formula & symmetry & theory & index of refraction for a-polarized light (589 nm) & refractive index for 589 nm light polarised parallel to the b-axis & refractive index for 589 nm light polarised parallel to the c-axis \\
\hline
ordered FeTe$_{0.75}$Se$_{0.25}$ & Cmm2 & r2SCAN+rVV10 shifted to the HSE06 gap & 4.77 & 4.55 & 3.27 \\